formula & space group & case & theory & remark & result \\
\hline
α-Al$_{2}$O$_{3}$ & - & complex of Al-site Zn and an O vacancy defect (Zn$_{Al}$–Vac$_{O}$), charge +2, spin 1/2, about C1 symmetry, nucleus: O with 4 Al at 1.87 to 1.96 Å, 3.77 Å from the atom with the most spin & DD-PBE0 on HSE06 geometries & - & ¹⁷O A$_{iso}$ -3.92 MHz; axial component of the ¹⁷O hyperfine tensor, (A∥ − A$_{iso}$)/2 -3.82 MHz; ¹⁷O quadrupolar coupling constant C$_{Q}$ 2.42 MHz; spin density integrated over the atom's Voronoi cell 0.021 electrons \\
monoclinic HfO2 & P21/c & In on Hf's site next to interstitial H, charge -1, spin 1/2, about C1 symmetry, nucleus: O with 4 Hf at 2.12 to 2.28 Å, 2.14 Å from the atom with the most spin & r2SCAN on HSE06 geometries & this charge is never the stable one; in a test radical the isotropic part was over 25% off the all-electron value & ¹⁷O A$_{iso}$ -8.26 MHz; axial component of the ¹⁷O hyperfine tensor, (A∥ − A$_{iso}$)/2 -6.79 MHz \\
HfZrO4 & Pc & Al on Zr's site next to N on O's site, polar orthorhombic phase, Hf and Zr in alternate (001) planes, charge -1, spin 1/2, on the O site with 1 Hf and 2 Zr at a mean 2.11 Å, about C1 symmetry, nucleus: O with 2 Hf at 2.05 to 2.12 Å and 1 Zr at 2.16 Å, 2.88 Å from the atom with the most spin & DD-PBE0 on HSE06 geometries & - & ¹⁷O A$_{iso}$ -7.43 MHz; axial component of the ¹⁷O hyperfine tensor, (A∥ − A$_{iso}$)/2 -3.37 MHz; ¹⁷O quadrupolar coupling constant C$_{Q}$ 1.82 MHz; spin density integrated over the atom's Voronoi cell 0.019 electrons \\
baddeleyite (ZrO$_{2}$) & - & Zr-site Mn (Mn$_{Zr}$), charge 0, spin 3/2, about C1 symmetry, nucleus: O with 1 Mn at 1.85 Å and 2 Zr at 2.10 Å, 1.85 Å from the atom with the most spin & r2SCAN on HSE06 geometries & in a test radical the isotropic part was over 25% off the all-electron value & ¹⁷O A$_{iso}$ -0.61 MHz; axial component of the ¹⁷O hyperfine tensor, (A∥ − A$_{iso}$)/2 4.53 MHz \\